| Crystal | Case | Method | Remark | Result |
|---|---|---|---|---|
| AlN(0001) with a mixed 3:1 NH₂:NH₃ termination, one group on every top Al atom | Mo(CO)6 adsorbed, supercell area of 1.00 nm² | r2SCAN+rVV10 | the polar slab has an unscreened field | change in surface dipole moment per simulation cell upon adsorption (positive when its positive end faces outward) -0.13 e Å; ZPVE contribution to the adsorption energy 0.01 eV; molar entropy of adsorption (harmonic) at 250 °C and 1 bar -165 J/(mol K) |
| amorphous Ta₂O₅ surface bearing 4.7 OH groups per nm² | H2 adsorbed on a full inhibitor layer of butylphosphonic acid (bound by BuPO3H2 + OH* → PC4H10O3* + H2O; 4.7 per nm²), supercell area of 1.27 nm² | r2SCAN+rVV10 | one patch of a glass that a learned potential made; the reference surface relaxed to a lower form; the slab has a lower form | change in surface dipole moment per simulation cell upon adsorption (positive when its positive end faces outward) -0.01 e Å; ZPVE contribution to the adsorption energy 0.07 eV; molar entropy of adsorption (harmonic) at 250 °C and 1 bar -85 J/(mol K) |
| amorphous Al₂O₃ surface bearing 7.2 OH groups per nm² | W(CO)6 adsorbed, supercell area of 1.11 nm² | r2SCAN+rVV10 | includes a surface proton's move; one patch of a glass that a learned potential made; the slab has a lower form | change in surface dipole moment per simulation cell upon adsorption (positive when its positive end faces outward) -0.06 e Å; ZPVE contribution to the adsorption energy 0.03 eV; molar entropy of adsorption (harmonic) at 250 °C and 1 bar -180 J/(mol K) |
| amorphous Si₃N₄ slab terminated by F (4.3 per nm²) and NH (4.3 per nm²) | MoF6 adsorbed, supercell area of 1.16 nm² | r2SCAN+rVV10 | one patch of a glass that a learned potential made; the slab has a lower form | change in surface dipole moment per simulation cell upon adsorption (positive when its positive end faces outward) -0.30 e Å; ZPVE contribution to the adsorption energy 0.05 eV; molar entropy of adsorption (harmonic) at 250 °C and 1 bar -186 J/(mol K) |
| amorphous WO₃, OH coverage 4.1 nm⁻² (native WOx model) | bis(cyclopentadienyl)dimethylhafnium adsorbed, supercell area of 1.46 nm² | r2SCAN+rVV10 | one patch of a glass that a learned potential made | change in surface dipole moment per simulation cell upon adsorption (positive when its positive end faces outward) 0.08 e Å; ZPVE contribution to the adsorption energy 0.03 eV; molar entropy of adsorption (harmonic) at 250 °C and 1 bar -190 J/(mol K) |
| SiOCH model surface of methylated a-SiO₂ (2.8 Si-CH₃/nm², 1.4 OH/nm²) | H2 adsorbed on a full inhibitor layer of hexafluoroacetylacetone (enol) (bound by Hhfac + OH* → C5HO2F6* + H2O; 0.7 per nm²), supercell area of 1.45 nm² | r2SCAN+rVV10 | one patch of a glass that a learned potential made; the slab may have a lower form | change in surface dipole moment per simulation cell upon adsorption (positive when its positive end faces outward) 0.00 e Å; ZPVE contribution to the adsorption energy 0.04 eV; molar entropy of adsorption (harmonic) at 250 °C and 1 bar -61 J/(mol K) |
| model Ru native oxide: disordered RuO₂ overlayer on Ru(0001), 3.8 OH per nm² | (dimethylamino)trimethylsilane adsorbed, supercell area of 1.57 nm² | r2SCAN+rVV10 | includes a change of the surface's moments; includes a rearrangement of the surface; one patch of a glass that a learned potential made | change in surface dipole moment per simulation cell upon adsorption (positive when its positive end faces outward) 0.87 e Å; Φ(with adsorbate) − Φ(without adsorbate) -1.00 eV; ZPVE contribution to the adsorption energy 0.12 eV; molar entropy of adsorption (harmonic) at 250 °C and 1 bar -223 J/(mol K) |
| bare TiN(100) | H2O adsorbed on a full inhibitor layer of ethanol (bound by EtOH → C2H5O* + ½ H2; 6.7 per nm²), 1.78 nm² cell | r2SCAN+rVV10 | the reference surface relaxed to a lower form | change in surface dipole moment per simulation cell upon adsorption (positive when its positive end faces outward) 0.00 e Å; Φ(with adsorbate) − Φ(without adsorbate) -0.01 eV; ZPVE contribution to the adsorption energy 0.12 eV; molar entropy of adsorption (harmonic) at 250 °C and 1 bar -165 J/(mol K) |
| 4H-SiC(0001) with 1 ML of OH (one atop each surface Si) | (dimethylamino)trimethylsilane adsorbed, supercell area of 0.98 nm² | r2SCAN+rVV10 | on the hexagonally stacked one of this polytype's two terraces | change in surface dipole moment per simulation cell upon adsorption (positive when its positive end faces outward) 0.20 e Å; ZPVE contribution to the adsorption energy 0.03 eV; molar entropy of adsorption (harmonic) at 250 °C and 1 bar -187 J/(mol K) |
| amorphous HfO2 with 6.7 OH per nm² | 1,3-dimethylimidazol-2-ylidene adsorbed, 1.19 nm² cell | r2SCAN+rVV10 | one patch of a glass that a learned potential made | change in surface dipole moment per simulation cell upon adsorption (positive when its positive end faces outward) 0.51 e Å; ZPVE contribution to the adsorption energy 0.07 eV; molar entropy of adsorption (harmonic) at 250 °C and 1 bar -185 J/(mol K) |
| Ru(0001) (clean surface) | bis(cyclopentadienyl)ruthenium adsorbed, supercell area of 1.01 nm² | r2SCAN+rVV10 | crowded by its periodic images; the adsorbed molecule has a nearly broken bond | change in surface dipole moment per simulation cell upon adsorption (positive when its positive end faces outward) 0.83 e Å; Φ(with adsorbate) − Φ(without adsorbate) -1.53 eV; ZPVE contribution to the adsorption energy -0.13 eV; molar entropy of adsorption (harmonic) at 250 °C and 1 bar -167 J/(mol K) |
| Co(0001) (clean surface) | MoO2Br2 adsorbed, supercell area of 0.84 nm² | r2SCAN+rVV10 | the adsorbed molecule has a nearly broken bond | change in surface dipole moment per simulation cell upon adsorption (positive when its positive end faces outward) 0.05 e Å; Φ(with adsorbate) − Φ(without adsorbate) -0.11 eV; ZPVE contribution to the adsorption energy -0.01 eV; molar entropy of adsorption (harmonic) at 250 °C and 1 bar -182 J/(mol K) |
| Cu₂O(100) with a bridging OH density of 5.6 nm⁻², as a model of the native oxide on Cu | (1-ethyl-1,4-cyclohexadiene)(ethylbenzene)ruthenium adsorbed, supercell area of 1.43 nm² | r2SCAN+rVV10 | crowded by its periodic images | change in surface dipole moment per simulation cell upon adsorption (positive when its positive end faces outward) 0.31 e Å; ZPVE contribution to the adsorption energy 0.02 eV; molar entropy of adsorption (harmonic) at 250 °C and 1 bar -207 J/(mol K) |
| amorphous TiO₂ surface bearing 4.1 OH groups per nm² | 3-hexyne adsorbed, supercell area of 1.46 nm² | r2SCAN+rVV10 | one patch of a glass that a learned potential made | change in surface dipole moment per simulation cell upon adsorption (positive when its positive end faces outward) 0.10 e Å; ZPVE contribution to the adsorption energy 0.04 eV; molar entropy of adsorption (harmonic) at 250 °C and 1 bar -168 J/(mol K) |
| hydroxylated h-La₂O₃(0001) with 10.0 OH nm⁻² | HfCl4 adsorbed, supercell area of 1.20 nm² | r2SCAN+rVV10 | includes a rearrangement of the surface; the slab has a lower form; the surface has many forms, and lower ones may exist | change in surface dipole moment per simulation cell upon adsorption (positive when its positive end faces outward) -1.36 e Å; ZPVE contribution to the adsorption energy 0.11 eV; molar entropy of adsorption (harmonic) at 250 °C and 1 bar -212 J/(mol K) |
| bare W(110) | H2O adsorbed on a full inhibitor layer of acetic acid (bound by AcOH → C2H3O2* + ½ H2; 7.4 per nm²), 1.48 nm² cell | r2SCAN+rVV10 | - | change in surface dipole moment per simulation cell upon adsorption (positive when its positive end faces outward) -0.22 e Å; Φ(with adsorbate) − Φ(without adsorbate) 0.27 eV; ZPVE contribution to the adsorption energy 0.10 eV; molar entropy of adsorption (harmonic) at 250 °C and 1 bar -138 J/(mol K) |
| H/Si(100)-(2×1) at one H per dimer atom | (benzene)(1,3-cyclohexadiene)ruthenium adsorbed, supercell area of 1.18 nm² | r2SCAN+rVV10 | - | change in surface dipole moment per simulation cell upon adsorption (positive when its positive end faces outward) 0.13 e Å; ZPVE contribution to the adsorption energy 0.01 eV; molar entropy of adsorption (harmonic) at 250 °C and 1 bar -179 J/(mol K) |
| hydroxylated ZrO₂(-111) in the monoclinic phase, with 4.5 bridging OH/nm² | MoOCl4 adsorbed, supercell area of 1.33 nm² | r2SCAN+rVV10 | includes a rearrangement of the surface | change in surface dipole moment per simulation cell upon adsorption (positive when its positive end faces outward) -0.84 e Å; ZPVE contribution to the adsorption energy 0.04 eV; molar entropy of adsorption (harmonic) at 250 °C and 1 bar -199 J/(mol K) |
| Mo(110) with a (2×1) overlayer of 0.5 ML O in threefold hollow sites | RuO4 adsorbed, supercell area of 1.12 nm² | r2SCAN+rVV10 | includes a rearrangement of the surface; the adsorbed molecule has a nearly broken bond | change in surface dipole moment per simulation cell upon adsorption (positive when its positive end faces outward) -0.16 e Å; Φ(with adsorbate) − Φ(without adsorbate) 0.25 eV; ZPVE contribution to the adsorption energy 0.01 eV; molar entropy of adsorption (harmonic) at 250 °C and 1 bar -184 J/(mol K) |
| amorphous InGaZnO4 with 6.9 OH per nm² | tricarbonyl(trimethylenemethane)ruthenium adsorbed, 1.16 nm² cell | r2SCAN+rVV10 | one patch of a glass that a learned potential made; the slab has a lower form | change in surface dipole moment per simulation cell upon adsorption (positive when its positive end faces outward) -0.08 e Å; ZPVE contribution to the adsorption energy 0.02 eV; molar entropy of adsorption (harmonic) at 250 °C and 1 bar -176 J/(mol K) |
| bare tetragonal W2N(001), of the β-Mo2N type | aniline adsorbed, supercell area of 1.46 nm² | r2SCAN+rVV10 | the slab has a lower form | change in surface dipole moment per simulation cell upon adsorption (positive when its positive end faces outward) 0.24 e Å; Φ(with adsorbate) − Φ(without adsorbate) -0.32 eV; ZPVE contribution to the adsorption energy -0.06 eV; molar entropy of adsorption (harmonic) at 250 °C and 1 bar -210 J/(mol K) |
| bare Si0.5Ge0.5(100), with buckled dimers (p(2×2)) | B2H6 adsorbed, 1.22 nm² cell | r2SCAN+rVV10 | one random arrangement of the alloy | change in surface dipole moment per simulation cell upon adsorption (positive when its positive end faces outward) 0.22 e Å; ZPVE contribution to the adsorption energy 0.01 eV; molar entropy of adsorption (harmonic) at 250 °C and 1 bar -133 J/(mol K) |